DFT results

tetragonal BaSr₂Zr₃O₉ [No. 123]
functional: GGA-PBE
average volume per atom: 14.9 Å^3/atom

Ga2AlN3 [P3m1], +3% biaxial strain in the (0001) plane
functional: r²SCAN
hole effective mass (harmonic mean over directions): 0.484 m_0